Relaxed structures from a DFT study of Mo substituting for Ru at the Σ3 (111)[1-10] symmetric tilt grain boundary in CsCl-type RuAl

They can include metastable forms and reference structures, such as a clean host or a free molecule. Learned potentials proposed many of the starting structures, and made any amorphous part.

A bicrystal and its third vector (Al56MoRu55), relaxed in r2SCAN:
112
Lattice="8.4373 0 0 4.2186 7.3069 0 0 -0.0001 24.9944" pbc="T T T"
Al 10.547 4.871 0.001
Ru 2.109 0 1.152
Ru 4.218 3.654 1.164
Ru 8.438 3.654 1.164
Ru 10.547 7.306 1.164
Al 2.109 2.434 1.96
Al 6.328 2.436 1.955
Al 4.22 6.09 1.96
Al 8.436 6.09 1.96
Ru 4.221 1.219 2.603
Ru 8.434 1.219 2.603
Ru 6.328 4.868 2.603
Ru 10.547 4.871 2.603
Al 2.109 0 3.732
Al 4.217 3.655 3.762
Al 8.44 3.655 3.762
Al 10.547 7.305 3.762
Ru 2.11 2.437 4.485
Ru 6.328 2.436 4.483
Ru 4.218 6.088 4.485
Ru 8.438 6.089 4.485
Al 4.226 1.222 5.365
Al 8.431 1.222 5.364
Al 6.328 4.864 5.364
Al 10.546 4.871 5.376
Ru 2.109 0 6.199
Ru 4.21 3.659 6.257
Ru 8.446 3.658 6.257
Ru 10.547 7.297 6.257
Al 2.109 2.435 7.116
Al 6.327 2.436 7.094
Al 4.22 6.09 7.116
Al 8.437 6.09 7.116
Ru 4.213 1.215 8
Ru 8.442 1.215 7.999
Ru 6.328 4.878 8
Ru 10.547 4.872 8.069
Al 2.109 0 8.611
Al 6.328 0.001 8.759
Al 4.219 3.653 8.759
Al 8.437 3.654 8.76
Ru 6.328 2.436 9.745
Ru 2.109 2.288 9.996
Ru 4.347 6.163 9.996
Ru 8.309 6.164 9.997
Al 4.359 1.3 10.509
Al 8.297 1.299 10.509
Al 6.329 4.71 10.509
Al 10.547 4.872 10.579
Mo 2.109 0.001 11.214
Ru 4.191 3.67 11.377
Ru 8.466 3.67 11.377
Ru 10.547 7.275 11.377
Al 6.328 2.436 12.405
Al 2.11 2.48 12.581
Al 4.181 6.068 12.581
Al 8.475 6.068 12.581
Ru 2.109 0.001 13.565
Ru 6.328 0.029 13.705
Ru 4.243 3.64 13.704
Ru 8.412 3.64 13.705
Al 4.181 1.197 14.454
Al 8.474 1.197 14.454
Al 6.327 4.915 14.454
Al 10.546 4.872 14.498
Ru 6.328 2.436 15.053
Ru 2.109 2.453 15.145
Ru 4.204 6.081 15.145
Ru 8.451 6.081 15.145
Al 2.109 0 16.227
Al 4.217 3.654 16.28
Al 8.438 3.654 16.28
Al 10.546 7.306 16.28
Ru 4.217 1.217 16.988
Ru 8.439 1.217 16.989
Ru 6.328 4.873 16.989
Ru 10.547 4.872 17.029
Al 2.109 2.432 17.879
Al 6.328 2.436 17.867
Al 4.222 6.091 17.879
Al 8.434 6.091 17.879
Ru 2.11 0 18.741
Ru 6.328 0.003 18.761
Ru 4.221 3.652 18.761
Ru 8.435 3.652 18.761
Al 4.217 1.217 19.626
Al 8.439 1.217 19.626
Al 6.328 4.873 19.626
Al 10.547 4.871 19.643
Ru 2.109 2.434 20.508
Ru 6.328 2.436 20.507
Ru 4.22 6.09 20.508
Ru 8.435 6.09 20.508
Al 2.109 0 21.233
Al 6.328 0 21.245
Al 4.219 3.653 21.245
Al 8.437 3.653 21.245
Ru 4.218 1.217 22.386
Ru 8.438 1.217 22.386
Ru 6.328 4.872 22.386
Ru 10.547 4.871 22.39
Al 2.109 2.436 23.037
Al 6.328 2.435 23.036
Al 4.218 6.089 23.037
Al 8.438 6.089 23.037
Ru 2.109 0 23.829
Ru 4.218 3.654 23.837
Ru 8.438 3.654 23.837
Ru 10.547 7.306 23.837
Al 4.22 1.219 24.992
Al 8.436 1.219 24.992
Al 6.328 4.869 24.992

A bicrystal and its third vector (Al28MoRu27), relaxed in r2SCAN:
56
Lattice="4.2186 0 0.0001 0 7.3069 0.0036 0.0004 0.0123 25.0207" pbc="T T T"
Ru 2.11 0 1.148
Ru 0 3.656 1.163
Al 2.11 2.433 1.953
Al 0.001 6.095 1.95
Ru 0.001 1.224 2.599
Ru 2.11 4.87 2.592
Al 2.11 7.306 3.737
Al 0.001 3.656 3.764
Ru 2.11 2.437 4.48
Ru 0.001 6.088 4.474
Al 0.001 1.223 5.355
Al 2.11 4.864 5.363
Ru 2.11 7.299 6.216
Ru 0.001 3.658 6.268
Al 2.11 2.439 7.104
Al 0.001 6.091 7.096
Ru 0.001 1.217 7.993
Ru 2.11 4.884 8.042
Al 2.11 0.014 8.639
Al 0.001 3.666 8.782
Ru 2.11 2.347 9.857
Ru 0 6.2 10.117
Al 0.001 1.388 10.48
Al 2.11 4.707 10.527
Mo 2.11 7.264 11.28
Ru 0.001 3.693 11.432
Al 2.11 2.493 12.497
Al 0.001 6.057 12.677
Ru 2.11 0.043 13.6
Ru 0.001 3.652 13.767
Al 0.001 1.2 14.458
Al 2.11 4.933 14.504
Ru 2.11 2.474 15.095
Ru 0.001 6.099 15.191
Al 2.11 0.028 16.26
Al 0.001 3.677 16.323
Ru 0.001 1.24 16.999
Ru 2.11 4.899 17.038
Al 2.11 2.456 17.892
Al 0.001 6.117 17.907
Ru 2.11 0.028 18.769
Ru 0.001 3.676 18.792
Al 0.001 1.241 19.644
Al 2.11 4.898 19.66
Ru 2.11 2.458 20.53
Ru 0.001 6.115 20.532
Al 2.11 0.026 21.259
Al 0.001 3.677 21.274
Ru 0.001 1.242 22.409
Ru 2.11 4.898 22.409
Al 2.11 2.464 23.06
Al 0.001 6.113 23.062
Ru 2.11 0.027 23.852
Ru 0.001 3.68 23.864
Al 0.001 1.234 25.013
Al 2.11 4.884 25.012

A bicrystal and its third vector (Al14MoRu13), relaxed in r2SCAN:
28
Lattice="4.2186 0 0.0001 2.1093 3.6535 0.0001 0.0003 0.0004 25.1298" pbc="T T T"
Ru 2.108 0.002 1.145
Al 2.108 2.438 1.938
Ru 4.217 1.22 2.583
Al 2.108 0.002 3.745
Ru 2.108 2.438 4.468
Al 4.217 1.22 5.333
Ru 2.108 0.003 6.253
Al 2.108 2.438 7.065
Ru 4.218 1.221 8.011
Al 2.108 0.003 8.712
Ru 2.108 2.439 10.188
Al 4.218 1.221 10.415
Mo 2.109 0.004 11.442
Al 2.108 2.439 12.773
Ru 2.108 0.004 13.753
Al 4.218 1.221 14.571
Ru 2.108 2.439 15.264
Al 2.108 0.003 16.39
Ru 4.218 1.221 17.117
Al 2.108 2.439 18.002
Ru 2.108 0.003 18.882
Al 4.217 1.221 19.75
Ru 2.108 2.439 20.632
Al 2.108 0.003 21.366
Ru 4.217 1.221 22.512
Al 2.108 2.439 23.162
Ru 2.108 0.003 23.959
Al 4.217 1.22 25.114
